| crystal | space group | theory | remark | result |
|---|---|---|---|---|
| Ru7Ni | Pmmm | DFT (PBEsol) | - | atomic volume 13 Å³ per atom |
| monoclinic Cr2TaHfC4 | P2/m | vdW-DF2 | not the ground state | net spin moment 0.5 Bohr magnetons per atom |